We ran WC on CoPdCu (space group P-3m1) (+1.5% biaxial strain in the (0001) plane) and found that its total magnetic moment per atom is 0.65 μ_B/atom.
When SbInNi2O6 (space group R3) is calculated with PBE+D2, the total magnetic moment per atom is 0.00 μ_B/atom.
When C2 In2 Mn3 Re3 (space group No. 115) (-3% biaxial strain in the (001) plane) is calculated with PBEsol (remark: not the ground state), the total magnetic moment per atom is 0.61 μ_B/atom.
When Co1 F4 Pt1 (space group No. 65) (on the lattice of CoNiF4) is calculated with PBE (remark: doubtful: the run may have ended in a false, metastable or unconverged electronic or spin state), the total magnetic moment per atom is 0.17 μ_B/atom.
We ran revPBE on Fe3PtNi2 (space group C2/m) (+3% biaxial strain in the (001) plane) and found that its total magnetic moment per atom is 1.68 μ_B/atom.
We ran r²SCAN on Al1 Ce1 Sn1 (space group No. 109) and found that its total magnetic moment per atom is 0.36 μ_B/atom.
When Fe6 Ga6 Sc1 (space group No. 71) is calculated with LDA, the total magnetic moment per atom is 0.72 μ_B/atom.
We ran HSE06 on M'-dysprosium tantalate (remark: not the ground state) and found that its total magnetic moment per atom is 0.83 μ_B/atom.
When a two-dimensional (2D) nanosheet of chromium ditelluride (+4% uniaxial strain in its plane, at right angles to a shortest lattice vector) is calculated with PBEsol, the total magnetic moment per atom is 0.81 μ_B/atom.
When Mn3Ni2AgP3 (space group Amm2) (+1.6% biaxial strain in the (001) plane) is calculated with LDA, the total magnetic moment per atom is 0.71 μ_B/atom.
When lead iron tantalate (space group No. 123) is calculated with r²SCAN (remark: not the ground state), the total magnetic moment per atom is 0.48 μ_B/atom.
When MnNbSi2 (space group P21) is calculated with AM05, the total magnetic moment per atom is 0.21 μ_B/atom.